Calculated properties

r2SCAN meta-GGA predicts that CuSc6S4 (Cmcm, no. 63) has an average Bader charge of Cu of -2.29 e, an average Bader charge of Sc of 1.48 e and an average Bader charge of S of -1.65 e.
r2SCAN meta-GGA predicts that Nb2Al3 (Fdd2) has an average Bader charge of Nb of 0.20 e and an average Bader charge of Al of -0.14 e.
r2SCAN+rVV10 predicts that NbI2Br2Cl (P-1) has an average Bader charge of Nb of 2.03 e, an average Bader charge of I of -0.32 e, an average Bader charge of Br of -0.42 e and an average Bader charge of Cl of -0.53 e.
r2SCAN meta-GGA predicts that TbB2C2 (P4/mbm, no. 127) has an average Bader charge of Tb of 1.77 e, an average Bader charge of B of 1.73 e and an average Bader charge of C of -2.62 e.